Computed values

Q: What does ωB97M-V//ωB97X-D3(BJ) give for gaseous ReF4 (name: rhenium tetrafluoride)?
A: The Re 5d character of the orbital vacated on vertical ionization is 68 %, the F 2p character of the orbital vacated on vertical ionization is 30 % and the root-mean-square (RMS) radius of the orbital from which the electron is removed in vertical ionization is 1.3 Å.

Task: estimate the ωB97M-V//ωB97X-D3(BJ) result for gaseous ReOCl3 (name: trichlorooxorhenium).
Answer: Re 5d character of the orbital vacated on vertical ionization 55 %, Cl 3p character of the orbital vacated on vertical ionization 36 %, O 2p character of the orbital vacated on vertical ionization 6 % and root-mean-square (RMS) radius of the orbital from which the electron is removed in vertical ionization 1.8 Å

Q: What does ωB97M-V//ωB97X-D3(BJ) give for gaseous ReOF4 (name: tetrafluorooxorhenium)?
A: The Re 5d character of the orbital vacated on vertical ionization is 63 %, the F 2p character of the orbital vacated on vertical ionization is 33 % and the root-mean-square (RMS) radius of the orbital from which the electron is removed in vertical ionization is 1.3 Å.